First-principles data

## Ga2Al6N4SbAs3 (space group Cm)
PET-OMat-S (machine-learned potential) results
highest zone-centre vibration of the computed cell: 739.5 cm⁻¹

## hexagonal Mn3Ge, substitutional silver impurity at the germanium site, sublattice concentration 1/6
SevenNet-l3i5 (machine-learned potential) results
substitution energy: 2.63 eV